[Hg(C2O4)2(H2O)3]2- in aqueous media, octahedral, singlet, ligand bound by 3 carboxyl O; ligand, in any protonation state: oxalate; B3LYP-D4/C-PCM with 12 explicit outer waters; mean length of the Hg–O bonds to the ligand's carboxyl donors: 2.292 angstrom; Hg–water bond distance (avg.): 2.605 angstrom; number of hydrogen bonds donated to outer-sphere water molecules: 5; number of HOH···solute hydrogen bonds from the outer waters: 8